Hf2ZrAl [Pmm2], +1.6% biaxial strain in the (010) plane, other dimensions held
functional: DFT-PBEsol
average nearest-neighbour interatomic distance: 3.037 Å
smallest first-neighbour distance of zirconium: 3.041 Å
longest Zr–neighbour distance in the first coordination sphere: 3.172 Å

LiNbCl₆ [R3̄]
functional: DFT-PBEsol
cell volume per atom: 23 Å3/atom

HfSnS2Se2 [P3m1]
functional: rVV10
cell volume per atom: 25 Å3/atom

InGa3Se3S [P3m1], at 1 GPa
functional: LDA+SOC
effective mass of electrons: 0.09 mₑ

InGaSeTe [R3m]
functional: MACE-MPA-0+D3(BJ) (machine-learned potential)
B0: 30 GPa

Na₂Au₂TeSe [Amm2]
functional: PET-OMAD-S (machine-learned potential)
remark: doubtful
cell volume per atom: 24 Å3/atom

LaNaOS [P4/nmm]
functional: PBE+D3(BJ)
directional harmonic mean hole mass ⟨1/mh*⟩⁻¹: 0.730 mₑ

LuScSi₂O₇ [C2], +1.8% [010]/[001] shear strain
functional: WC
directional harmonic mean hole mass ⟨1/mh*⟩⁻¹: 3.073 mₑ